DFT results

At the r2SCAN+rVV10 level, SnMo3SiN5 [R-3m] shows a magnetic moment of 0.00 μB per atom.
According to r2SCAN+U, CuFeScO4 [P2/m] has a magnetic moment of 0.00 μB per atom.
According to DFT-PBEsol, Ta5SiC4 [P63/mmc] has a magnetic moment of 0.00 μB per atom.
According to r2SCAN+rVV10, LuMgTiH7 [C2/m] (remark: the magnetic order is undecided) has a magnetic moment of 0.03 μB per atom.
According to DFT-r2SCAN, Zr8TaN9 [I4/mmm] has a magnetic moment of 0.00 μB per atom.
According to DFT-r2SCAN, Sc2MoN4 [P63/mmc] has a magnetic moment of 0.00 μB per atom.
At the DFT-HSE06 level, rutile-type manganese(II) fluoride shows a magnetic moment of 0.00 μB per atom.
At the DFT-r2SCAN level, GaNbWO6 [Cmmm] shows a magnetic moment of 0.00 μB per atom.
According to DFT-r2SCAN, Sr2YAlO5 [P4/mmm] has a magnetic moment of 0.00 μB per atom.
According to DFT-r2SCAN, TlPd2TiO5 [Pmmm] (remark: the magnetic order is undecided) has a magnetic moment of 0.00 μB per atom.
According to DFT-r2SCAN, FeNiB [P4/nbm] (remark: the magnetic order is undecided) has a magnetic moment of 0.83 μB per atom.
At the r2SCAN+rVV10 level, ordered Mg0.5Cd0.5S [Cmmm] shows a magnetic moment of 0.00 μB per atom.
According to r2SCAN+U, Lu2NiO4 [Pnma] (remark: the magnetic order is undecided) has a magnetic moment of 0.00 μB per atom.
According to HSEsol, Pb2SbBr [R-3m] has a magnetic moment of 0.00 μB per atom.
At the r2SCAN+U+rVV10 level, Ga2SnVO4 [P-1] shows a magnetic moment of 0.00 μB per atom.
At the DFT-r2SCAN level, Sc2BeSi3 [Fmmm] shows a magnetic moment of 0.00 μB per atom.
According to DFT-r2SCAN, NdCoAsO [P4/nmm] (remark: 4f moments left out; the magnetic order is undecided) has a magnetic moment of 0.14 μB per atom.
According to DFT-r2SCAN, K4Pt5I6Cl12 [P-1] has a magnetic moment of 0.00 μB per atom.
According to r2SCAN+rVV10, CsAgMoS4 [I-4] has a magnetic moment of 0.00 μB per atom.
At the DFT-HSE06 level, Ag4WO5 [Cmcm] shows a magnetic moment of 0.00 μB per atom.
According to DFT-r2SCAN, Zr3CoZn [Cmmm] has a magnetic moment of 0.00 μB per atom.
According to DFT-r2SCAN, Mn9Fe [C2/m] has a magnetic moment of 0.00 μB per atom.
At the DFT-r2SCAN level, Cu5InO4 [P-3m1] (remark: the magnetic order is undecided) shows a magnetic moment of 0.17 μB per atom.
At the DFT-r2SCAN level, ZrNbWN5 [P4/mmm] shows a magnetic moment of 0.00 μB per atom.